r²SCAN gives Ag4Te3S8 (R-3m) a volume-normalised absorption cross-section of a small spherical particle in water over 400–700 nm of 8.2 μm²/μm³ and a volume-normalised absorption cross-section of a small spherical particle in water over 700–1350 nm of 2.2 μm²/μm³.
r2SCAN+rVV10 gives As3Ca7N2 (Cmmm) a volume-normalised absorption cross-section of a small spherical particle in water over 400–700 nm of 3.9 μm²/μm³ and a volume-normalised absorption cross-section of a small spherical particle in water over 700–1350 nm of 9.0 μm²/μm³.
r²SCAN gives Cu6GeIn (P-6m2) a volume-normalised absorption cross-section of a small spherical particle in water over 400–700 nm of 23 μm²/μm³ and a volume-normalised absorption cross-section of a small spherical particle in water over 700–1350 nm of 3.7 μm²/μm³.
r2SCAN+rVV10 gives SrPtBi3 (Pmn21) a volume-normalised absorption cross-section of a small spherical particle in water over 400–700 nm of 15 μm²/μm³ and a volume-normalised absorption cross-section of a small spherical particle in water over 700–1350 nm of 6.2 μm²/μm³.
r²SCAN predicts that Ca2Ni3P4Zn (P-4m2) has a volume-normalised absorption cross-section of a small spherical particle in water over 400–700 nm of 19 μm²/μm³ and a volume-normalised absorption cross-section of a small spherical particle in water over 700–1350 nm of 9.4 μm²/μm³.
r²SCAN predicts that GaSiSr2 (Amm2) has a volume-normalised absorption cross-section of a small spherical particle in water over 400–700 nm of 15 μm²/μm³ and a volume-normalised absorption cross-section of a small spherical particle in water over 700–1350 nm of 5.2 μm²/μm³.
r²SCAN predicts that CuPd4Pt5 (P4/mmm) has a volume-normalised absorption cross-section of a small spherical particle in water over 400–700 nm of 13 μm²/μm³ and a volume-normalised absorption cross-section of a small spherical particle in water over 700–1350 nm of 2.3 μm²/μm³.
r²SCAN gives Fe3MoSc2 (P63/mmc) a volume-normalised absorption cross-section of a small spherical particle in water over 400–700 nm of 13 μm²/μm³ and a volume-normalised absorption cross-section of a small spherical particle in water over 700–1350 nm of 4.4 μm²/μm³.
r2SCAN+rVV10 predicts that La3ScO (Pm-3m) has a volume-normalised absorption cross-section of a small spherical particle in water over 400–700 nm of 19 μm²/μm³ and a volume-normalised absorption cross-section of a small spherical particle in water over 700–1350 nm of 4.5 μm²/μm³.
r²SCAN gives B12LaY (Fm-3m) a volume-normalised absorption cross-section of a small spherical particle in water over 400–700 nm of 9.4 μm²/μm³ and a volume-normalised absorption cross-section of a small spherical particle in water over 700–1350 nm of 27 μm²/μm³.
r2SCAN+rVV10 predicts that CsHgTe2 (Cccm) has a volume-normalised absorption cross-section of a small spherical particle in water over 400–700 nm of 11 μm²/μm³ and a volume-normalised absorption cross-section of a small spherical particle in water over 700–1350 nm of 5.8 μm²/μm³.
r²SCAN predicts that MgRh3B (Pm-3m) has a volume-normalised absorption cross-section of a small spherical particle in water over 400–700 nm of 13 μm²/μm³ and a volume-normalised absorption cross-section of a small spherical particle in water over 700–1350 nm of 5.8 μm²/μm³.
r²SCAN predicts that CuMg5Pt6 (Immm) has a volume-normalised absorption cross-section of a small spherical particle in water over 400–700 nm of 19 μm²/μm³ and a volume-normalised absorption cross-section of a small spherical particle in water over 700–1350 nm of 5.5 μm²/μm³.
r²SCAN predicts that DyPtSn (P-62m) has a volume-normalised absorption cross-section of a small spherical particle in water over 400–700 nm of 12 μm²/μm³ and a volume-normalised absorption cross-section of a small spherical particle in water over 700–1350 nm of 3.0 μm²/μm³.
r²SCAN predicts that Ge2LaLiPd (I-4m2) has a volume-normalised absorption cross-section of a small spherical particle in water over 400–700 nm of 18 μm²/μm³ and a volume-normalised absorption cross-section of a small spherical particle in water over 700–1350 nm of 9.0 μm²/μm³.
r²SCAN gives BaInSi (P63/mmc) a volume-normalised absorption cross-section of a small spherical particle in water over 400–700 nm of 12 μm²/μm³ and a volume-normalised absorption cross-section of a small spherical particle in water over 700–1350 nm of 6.6 μm²/μm³.
r²SCAN gives CrFePt2 (I-4m2) a volume-normalised absorption cross-section of a small spherical particle in water over 400–700 nm of 11 μm²/μm³ and a volume-normalised absorption cross-section of a small spherical particle in water over 700–1350 nm of 3.3 μm²/μm³.
r²SCAN gives In5Sc4Sr (P4/mmm) a volume-normalised absorption cross-section of a small spherical particle in water over 400–700 nm of 17 μm²/μm³ and a volume-normalised absorption cross-section of a small spherical particle in water over 700–1350 nm of 4.9 μm²/μm³.
r²SCAN gives AgMg6Sn (P-6m2) a volume-normalised absorption cross-section of a small spherical particle in water over 400–700 nm of 8.4 μm²/μm³ and a volume-normalised absorption cross-section of a small spherical particle in water over 700–1350 nm of 2.5 μm²/μm³.
r²SCAN gives Pd5Ag5Au2 (C2/m) a volume-normalised absorption cross-section of a small spherical particle in water over 400–700 nm of 21 μm²/μm³ and a volume-normalised absorption cross-section of a small spherical particle in water over 700–1350 nm of 5.7 μm²/μm³.
r²SCAN gives Pd3Rh2Y (Cmmm) a volume-normalised absorption cross-section of a small spherical particle in water over 400–700 nm of 15 μm²/μm³ and a volume-normalised absorption cross-section of a small spherical particle in water over 700–1350 nm of 3.8 μm²/μm³.
r²SCAN predicts that YHf2Ga2 (P4/mbm) has a volume-normalised absorption cross-section of a small spherical particle in water over 400–700 nm of 19 μm²/μm³ and a volume-normalised absorption cross-section of a small spherical particle in water over 700–1350 nm of 7.0 μm²/μm³.
r²SCAN predicts that CuPd (R-3m) has a volume-normalised absorption cross-section of a small spherical particle in water over 400–700 nm of 19 μm²/μm³ and a volume-normalised absorption cross-section of a small spherical particle in water over 700–1350 nm of 4.3 μm²/μm³.
r²SCAN gives CoMoTiV (P4mm) a volume-normalised absorption cross-section of a small spherical particle in water over 400–700 nm of 9.5 μm²/μm³ and a volume-normalised absorption cross-section of a small spherical particle in water over 700–1350 nm of 2.9 μm²/μm³.
r²SCAN gives NZnZr3 (Pm-3m) a volume-normalised absorption cross-section of a small spherical particle in water over 400–700 nm of 11 μm²/μm³ and a volume-normalised absorption cross-section of a small spherical particle in water over 700–1350 nm of 5.1 μm²/μm³.
r²SCAN gives AlAu3Sr2Zn4 (P-4m2) a volume-normalised absorption cross-section of a small spherical particle in water over 400–700 nm of 23 μm²/μm³ and a volume-normalised absorption cross-section of a small spherical particle in water over 700–1350 nm of 4.4 μm²/μm³.
r²SCAN gives Ga7In2Sn (Cmmm) a volume-normalised absorption cross-section of a small spherical particle in water over 400–700 nm of 5.0 μm²/μm³ and a volume-normalised absorption cross-section of a small spherical particle in water over 700–1350 nm of 1.4 μm²/μm³.
r²SCAN predicts that GaRu2Sc2 (Immm) has a volume-normalised absorption cross-section of a small spherical particle in water over 400–700 nm of 13 μm²/μm³ and a volume-normalised absorption cross-section of a small spherical particle in water over 700–1350 nm of 4.6 μm²/μm³.
r²SCAN gives Mg5Ni4Sc9 (P4/mmm) a volume-normalised absorption cross-section of a small spherical particle in water over 400–700 nm of 20 μm²/μm³ and a volume-normalised absorption cross-section of a small spherical particle in water over 700–1350 nm of 6.7 μm²/μm³.
r²SCAN gives MgO2Pt (Cmmm) a volume-normalised absorption cross-section of a small spherical particle in water over 400–700 nm of 35 μm²/μm³ and a volume-normalised absorption cross-section of a small spherical particle in water over 700–1350 nm of 5.3 μm²/μm³.
r²SCAN predicts that TiRhSn (P63/mmc) has a volume-normalised absorption cross-section of a small spherical particle in water over 400–700 nm of 15 μm²/μm³ and a volume-normalised absorption cross-section of a small spherical particle in water over 700–1350 nm of 5.0 μm²/μm³.
r²SCAN gives Ga5Mg6Sn (Cmmm) a volume-normalised absorption cross-section of a small spherical particle in water over 400–700 nm of 8.7 μm²/μm³ and a volume-normalised absorption cross-section of a small spherical particle in water over 700–1350 nm of 2.7 μm²/μm³.